DFT results

At the r2SCAN ΔSCF on r2SCAN+rVV10 geometries level, a surface O atom (bonded to Zn, and to Zr of the adsorbate; accepting an H bond from O; 0.5 Å above the adsorbate-free surface's top heavy atom) beside the adsorbed product of the step O-H* + Zr(NMe2)4 → O-Zr(NMe2)3* + HNMe2 on hydroxylated w-ZnO(0001) with a bridging OH coverage of 5.6 nm⁻² (θ = 0.92 nm⁻²) (remark: its lab check passed, but had no case like this; the slab has an unscreened polarization field; the product may have lower forms) shows an O 1s XPS shift due to final-state effects, measured from the substrate's own peak of 0.08 eV.
At the PBEsol ΔSCF on HSE06 geometries level, an O atom (bonded to 1 H at 0.96 Å, 1 Si at 1.67 Å and 1 Hf at 2.23 Å; bonded to the added H; 1.6 Å into the amorphous SiO2 from the interface) at interstitial H (charge +1; 2.1 Å into the amorphous SiO2 from the interface) in a stack of amorphous HfO<sub>2</sub>/amorphous SiO<sub>2</sub> heterostructure (remark: atoms' shifts narrowly missed their lab check; one small model of the interface; includes this model's interface dipole) shows a screening contribution to the O 1s binding-energy shift with respect to the average inside the a-HfO<sub>2</sub> without the defect of 1.59 eV.
According to PBEsol ΔSCF on HSE06 geometries, an O atom (bonded to 1 Al at 1.76 Å, 1 Ga at 1.99 Å and 1 In at 2.26 Å; 2.7 Å from the defect's centre; 0.6 Å into the amorphous In3GaZn2O8 from the interface) at an O vacancy (charge 0; 2.8 Å into the amorphous In3GaZn2O8 from the interface) in a stack of amorphous Al2O3 on amorphous In3GaZn2O8 (remark: atoms' shifts narrowly missed their lab check; one small model of the interface; includes a wider rearrangement of the stack) has an O 1s chemical shift due to final-state effects, relative to the same atom in the defect-free system of -0.26 eV.
According to PBEsol ΔSCF on HSE06 geometries, an O atom (bonded to 1 Zr at 1.89 Å and 1 Hf at 1.94 Å with an angle of 124°; 5.1 Å from the defect's centre; 0.1 Å into the orthorhombic Hf0.5Zr0.5O2 from the interface) at an O vacancy (charge 0; 0.7 Å into the amorphous SiO2 from the interface) in a stack of orthorhombic-phase (100) Hf<sub>0.5</sub>Zr<sub>0.5</sub>O<sub>2</sub> on top of a-SiO<sub>2</sub> (remark: atoms' shifts narrowly missed their lab check; one small model of the interface; the alloy is an ordered stand-in; atoms move off their sites) has a final-state term of ΔE<sub>B</sub>(O 1s) relative to the mean E<sub>B</sub> inside defect-free orthorhombic Hf<sub>0.5</sub>Zr<sub>0.5</sub>O<sub>2</sub> of 0.06 eV.
At the PBEsol ΔSCF on HSE06 geometries level, an O atom (bonded to 2 Si at 1.63 to 1.64 Å with an angle of 136°; 2.5 Å from the defect's centre; 0.6 Å into the amorphous SiO2 from the Si/SiO2 interface at the channel's upper face) at interstitial H (charge +1; 1.3 Å into the amorphous SiO2 from the Si/SiO2 interface at the channel's upper face) in a stack of film of HfO<sub>2</sub> on SiO<sub>2</sub>-covered Si(001) (remark: atoms' shifts narrowly missed their lab check; one small model of the interface) shows an O 1s chemical shift due to final-state effects, relative to the same atom in the defect-free system of -0.24 eV.
At the r2SCAN ΔSCF level, a vacancy of Si next to interstitial H in alpha-quartz SiO2 (space group P3221) (charge -3, atom: O with 1 H at 1.06 Å and 1 Si at 1.58 Å, 1.1 Å from the defect) (remark: such values missed their lab check) shows a core-hole screening component of the oxygen 1s XPS chemical shift vs. the defect-free crystal of -0.10 eV.